Simulation summary

Crystal & Space group & Method & Remark & Result \\
\hline
tetragonal ordered Mg$_{0.5}$Hg$_{0.5}$SnP$_{2}$ & I-4 & an optimally tuned hybrid (PBE-based, with a spin-orbit correction) & - & excess of the minimum direct energy gap over E$_{g}$ as predicted by the optimally tuned hybrid 0.00 eV \\
RbEr2Cu3S5 & Cmcm & an optimally tuned hybrid (PBE-based) & 4f levels left out & excess of the minimum direct energy gap over E$_{g}$ as predicted by the optimally tuned hybrid 0.07 eV; optimally tuned short-range exact-exchange fraction 31.1 %; Wannier spread Ω of the orbital used for tuning 2.29 Å² \\
InGaTe3 & Cc & an optimally tuned hybrid (PBE-based, with a spin-orbit correction) & - & excess of the minimum direct energy gap over E$_{g}$ as predicted by the optimally tuned hybrid 0.00 eV \\
Ba3Sc2O5Br2 & I4/mmm & an optimally tuned hybrid (PBE-based, with a spin-orbit correction) & - & excess of the minimum direct energy gap over E$_{g}$ as predicted by the optimally tuned hybrid 0.12 eV \\
monoclinic Lu$_{2}$GeO$_{5}$ & C2/c & an optimally tuned hybrid (PBE-based, with a spin-orbit correction) & - & excess of the minimum direct energy gap over E$_{g}$ as predicted by the optimally tuned hybrid 0.00 eV \\
hexagonal SrSeHI & P6$_{3}$mc & an optimally tuned hybrid (PBE-based, with a spin-orbit correction) & - & excess of the minimum direct energy gap over E$_{g}$ as predicted by the optimally tuned hybrid 0.02 eV \\
tetragonal InZn$_{2}$CuS$_{4}$ & I-4 & an optimally tuned hybrid (PBE-based, with a spin-orbit correction) & - & excess of the minimum direct energy gap over E$_{g}$ as predicted by the optimally tuned hybrid 0.00 eV \\
Dy₃CuSiS₇ & P6₃, #173 & an optimally tuned hybrid (PBE-based) & 4f levels left out & excess of the minimum direct energy gap over E$_{g}$ as predicted by the optimally tuned hybrid 0.24 eV; optimally tuned short-range exact-exchange fraction 29.5 %; Wannier spread Ω of the orbital used for tuning 2.61 Å² \\
orthorhombic Hf$_{2}$N$_{2}$S & Immm & an optimally tuned hybrid (PBE-based, with a spin-orbit correction) & - & excess of the minimum direct energy gap over E$_{g}$ as predicted by the optimally tuned hybrid 0.00 eV \\
orthorhombic GaY$_{3}$O$_{6}$ & Cmc2$_{1}$ & an optimally tuned hybrid (PBE-based, with a spin-orbit correction) & - & excess of the minimum direct energy gap over E$_{g}$ as predicted by the optimally tuned hybrid 0.12 eV \\
orthorhombic SnZrSe$_{4}$ & Imm2 & an optimally tuned hybrid (PBE-based, with a spin-orbit correction) & - & excess of the minimum direct energy gap over E$_{g}$ as predicted by the optimally tuned hybrid 0.32 eV \\
tetragonal ZnLiCsTe$_{2}$ & I-4m2 & an optimally tuned hybrid (PBE-based, with a spin-orbit correction) & - & excess of the minimum direct energy gap over E$_{g}$ as predicted by the optimally tuned hybrid 0.00 eV \\